r2SCAN, from the Fermi surface predicts that VIrBe$_{4}$ in P6$_{3}$mc has an average plasma frequency ω$_{p}$ of 2.86 eV.